Simulation summary

Crystal  Functional  Remark  Result
AlH2Cl adsorbed on W(110)  rev-vdW-DF2  some starts fell apart, so it may be short-lived  shortest Al-W distance (adsorbate Al, surface W) 2.65 Å; shortest H-W distance (adsorbate H, surface W) 1.82 Å; d_Al–Cl of the adsorbed species 2.11 Å; d_Al–H of the adsorbed species 1.83 Å
the gas-phase reaction BH2Me → BH2 + Me  PBE0-D3(BJ)  not checked against measurements  BDE_298 436.0 kJ/mol; entropy of reaction, ΔS_rxn (T = 298 K, P = 1 bar) 141 J/(mol K)